First-principles data

| Compound | Space group | Case | Method | Remark | Relative energy per 6-atom cell (above its spin state with moments of up to 0.12 μB that sum to 0.2 μB) [eV] |
|---|---|---|---|---|---|
| cubic RuAl | No. 221 | isolated [110] nanowire with a diameter of 0.49 nm, made, 6 atoms per repeat, as Al3Ru3, in a competing spin state with moments of up to 0.11 μB that sum to 0.21 μB | RPBE on rescaled r²SCAN geometries | partly reconstructed from the ideal cut; functionals differ widely on its moments; its moments gain little, and may vanish with more k-points | 0.004 |